Computed values

* tetragonal B6Ba4Be2Cl3NaO18Zr2 (#102): r²SCAN density 3.83 g/cm³, energy above competing phases 90 meV/atom, cohesive energy 6.28 eV/atom
* monoclinic GeMg2S3 (#14): HSE06+D3 calculated band gap 1.2 eV
* monoclinic Sc7Hf2TaN10 (scandium hafnium tantalum nitride) (#10), (301) surface plane: r²SCAN work function 2.1 eV
* tetragonal Na3SrO (sodium strontium oxide) (#129): r²SCAN formation energy -1.1 eV per atom
* tetragonal As4CdGa2Ge (#121), temperature: 300: r2SCAN+rVV10 lattice thermal conductivity in its best direction at 300 K by the Boltzmann equation in r2SCAN 13.20 W/(m K), mean lattice thermal conductivity with one isotope of each element at 300 K by the Boltzmann equation in r2SCAN 13.07 W/(m K), share of the heat-carrying phonons' scattering that is by four-phonon collisions at 300 K by the Boltzmann equation in r2SCAN 10.5 %, free path beyond which half of the heat is carried at 300 K by the Boltzmann equation in r2SCAN 187.9 nm, lattice thermal conductivity along a at 300 K by the Boltzmann equation in r2SCAN 13.20 W/(m K), lattice thermal conductivity along b at 300 K by the Boltzmann equation in r2SCAN 13.20 W/(m K)
* trigonal K5Li2Sr2Te3 (potassium lithium strontium telluride) (#164), spin-orbit: if heavy: the Boltzmann equation for a metal (r2SCAN, scaled by Ziman's formula, with PBEsol's spin-orbit correction) phonon-limited resistivity at 77 K by Ziman's formula in r2SCAN, with any correction for spin-orbit coupling 4.03 μΩ cm
* cubic intermetallic LiMgCuSn (#216): HSE calculated band gap 0.0 eV
* trigonal F2KNb2O4 (#154): r²SCAN volume 14 Å³ per atom
* Cu5ZnPt2O8 (Cmmm): r2SCAN+U shear modulus 33 GPa, Young's modulus 92 GPa
* trigonal GeInO6Ta (#149): r²SCAN volume 11 Å³ per atom
* cubic Zn3In20SnO32 (zinc indium tin oxide) (#215): r2SCAN+rVV10 formation energy -1.7 eV per atom
* tetragonal MgSb2 (magnesium antimonide) (#98), temperature: 300, bands: hse06, carriers: electrons, doping: 19: AMSET without the carriers' screening of phonons (r2SCAN's bands fitted to HSE06's, with spin-orbit coupling) mobility of electrons at 300 K by AMSET 354 cm²/(V s), mobility of electrons at 300 K by AMSET along the second-best axis 420 cm²/(V s), share of polar phonons in the pure crystal's scattering of electrons at 300 K 87 %, rate at which polar phonons scatter electrons in the pure crystal at 300 K 19.1 per ps, mobility with 10¹⁹ electrons per cm³ at 300 K by AMSET 242 cm²/(V s), conductivity with 10¹⁹ electrons per cm³ at 300 K by AMSET 388 S/cm
* hexagonal MoS2Se2W (#187), carriers: electrons: full matrix elements in PBEsol, on HSE06's bands electron mobility from full matrix elements 290 cm²/(V s)
* HfNb4C4N (I4/mmm): r²SCAN shear modulus 198 GPa, Young's modulus 486 GPa
* monoclinic N10Si7Sn (#11): r²SCAN net magnetic moment 0.0 μB per atom
* tetragonal CsHTe (#87): r2SCAN+rVV10 volume 32 Å³ per atom
* calcium metaborate-I: HSE electronic permittivity 2.61, lowest optical vibration at Γ 75 cm⁻¹, highest vibration at Γ, with the longitudinal shift 1623 cm⁻¹
* OI-titanium dioxide: HSE06+D3 calculated band gap 3.9 eV [experiment: TiO2 (phase not stated): band gap 3.01 eV]
* rhombohedral NiSnO3 (nickel stannate) (#161), (11-26) surface plane: r2SCAN+U (remark: may be polar) surface energy 1.9 J/m²
* monoclinic Ge3Ni2O8 (#12): Boltzmann equation in r2SCAN+U (remark: without scattering by spins) ratio of the best direction's lattice thermal conductivity to the worst's at 300 K by the Boltzmann equation in r2SCAN+U 1.69, lattice thermal conductivity in its worst direction at 300 K by the Boltzmann equation in r2SCAN+U 13.66 W/(m K), mean lattice thermal conductivity in r2SCAN+U at 300 K 18.6 W/(m K)
* rhombohedral GeTe3Tl3 (#148), temperature: 600, bands: hse06, carriers: holes, doping: 19: r2SCAN's bands fitted to HSE06's (with spin-orbit coupling) band gap of the bands used, in HSE06 with spin-orbit coupling 1.18 eV
* monoclinic InSe2 (indium selenide) (#12): r2SCAN+rVV10 shear modulus 15 GPa, Young's modulus 39 GPa
* rhombohedral CuZnVO4 (copper zinc vanadium oxide) (#146): r2SCAN+U volume 13 Å³ per atom
* rhombohedral HfSe2 (hafnium diselenide) (#166): rev-vdW-DF2 density 7.26 g/cm³, energy above competing phases 11 meV/atom [experiment: HfSe2 (P-3m1): density 7.46 g/cm³]